compound  method  remark  decadic logarithm of k∞ in s⁻¹ at a temperature of 200 °C  decadic logarithm of k∞ in s⁻¹ at a temperature of 300 °C  decadic logarithm of k∞ in s⁻¹ at a temperature of 400 °C
the gas-phase reaction TaCl4(NiPr2) → TaCl4(NHiPr) + propene  transition-state theory on ωB97M(2)//PBE0-D3(BJ)  not checked against measurements  -7.3  -3.5  -0.9
the gas-phase reaction W(OtBu)5 → W(OH)(OtBu)4 + Me2C=CH2  transition-state theory on ωB97M-V  not checked against measurements; the functionals disagree widely  -5.1  -1.9  0.4
gas-phase reaction Pb(NEt2)4 → Pb(NHEt)(NEt2)3 + C2H4  transition-state theory on r2SCAN-D4//PBE0-D3(BJ)  not checked against measurements  -9.2  -5.3  -2.5
gas-phase reaction TeH(iBu) → Te + isobutane  transition-state theory on CCSD(T)//PBE0-D3(BJ)  not checked against measurements; the products need a change of spin  -4.8  -1.7  0.5
gas-phase reaction SiH3(StBu) → SiH3(SH) + Me2C=CH2  transition-state theory on r2SCAN-D4//PBE0-D3(BJ)  not checked against measurements  -7.0  -3.3  -0.7
gas-phase reaction GeCl3(NEt2) → GeHCl3 + EtN=CHMe  transition-state theory on ωB97M(2)//PBE0-D3(BJ)  not checked against measurements  -18.1  -12.6  -8.8
gas-phase reaction CrO2(OiPr)2 → CrO2H(OiPr) + Me2CO  transition-state theory on PBE0-D3(BJ)  not checked against measurements  -7.8  -4.0  -1.4
gas-phase reaction BiEt3 → BiHEt2 + C2H4  transition-state theory on CCSD(T)//PBE0-D3(BJ)  not checked against measurements  -10.7  -6.4  -3.4
the gas-phase reaction ZrCp2(OiPr)2 → ZrCp2H(OiPr) + Me2CO  transition-state theory on PBE0-D3(BJ)  not checked against measurements  -9.1  -5.2  -2.4
the gas-phase reaction Si(NEtMe)(OMe)3 → Si(NHMe)(OMe)3 + C2H4  transition-state theory on CCSD(T)//PBE0-D3(BJ)  not checked against measurements  -19.0  -13.3  -9.3
gas-phase reaction SbH2(NEt2) → SbH + HNEt2  transition-state theory on r2SCAN-D4//PBE0-D3(BJ)  not checked against measurements; the products need a change of spin  -3.3  -0.4  1.7
gas-phase reaction InCl2(NHEt) → InHCl2 + HN=CHMe  transition-state theory on CCSD(T)//PBE0-D3(BJ)  not checked against measurements  -4.0  -1.0  1.1
the gas-phase reaction SiF3(NEtMe) → SiF3(NHMe) + C2H4  transition-state theory on CCSD(T)//PBE0-D3(BJ)  not checked against measurements  -21.4  -15.3  -10.9
gas-phase reaction P(NEt2)3 → PH(NEt2)2 + EtN=CHMe  transition-state theory on r2SCAN-D4//PBE0-D3(BJ)  not checked against measurements  -12.5  -7.9  -4.7
gas-phase reaction Ti(OiPr)4 → Ti(OH)(OiPr)3 + propene  transition-state theory on PBE0-D3(BJ)  not checked against measurements  -13.4  -8.6  -5.2
the gas-phase reaction MoHCl4 → MoCl3 + HCl  transition-state theory on ωB97M-V//PBE0-D3(BJ)  not checked against measurements; unsure, as CCSD(T) disagrees; spin-contaminated; the products need a change of spin  4.9  6.6  7.7
gas-phase reaction AsH2(NiPr2) → AsH + HNiPr2  transition-state theory on ωB97M-V//PBE0-D3(BJ)  not checked against measurements; the products need a change of spin  -6.2  -2.8  -0.4
gas-phase reaction NbHCl4 → NbCl3 + HCl  transition-state theory on ωB97M-V  not checked against measurements; spin-contaminated; the products need a change of spin  -3.6  -0.5  1.7
gas-phase reaction SiH3(NEtMe) → SiH4 + MeN=CHMe  transition-state theory on PBE0-D3(BJ)  not checked against measurements  -18.9  -13.2  -9.3
gas-phase reaction GaMe2(vinyl) → GaHMe2 + C2H2  transition-state theory on ωB97M(2)//PBE0-D3(BJ)  not checked against measurements  -11.3  -7.0  -4.0
gas-phase reaction Ti(NMe2)3(NiPr2) → Ti(NHiPr)(NMe2)3 + propene  transition-state theory on ωB97M-V//PBE0-D3(BJ)  not checked against measurements  -18.4  -12.8  -9.0
gas-phase reaction In(NEt2)3 → InH(NEt2)2 + EtN=CHMe  transition-state theory on ωB97M-V//PBE0-D3(BJ)  not checked against measurements  -3.4  -0.5  1.6
the gas-phase reaction GeEt2 → GeHEt + C2H4  transition-state theory on r2SCAN-D4//PBE0-D3(BJ)  not checked against measurements; the saddle lies below the separated products  4.3  6.7  8.4
gas-phase reaction PH2(iPr) → PH3 + propene  transition-state theory on r2SCAN-D4//PBE0-D3(BJ)  not checked against measurements  -14.9  -9.9  -6.4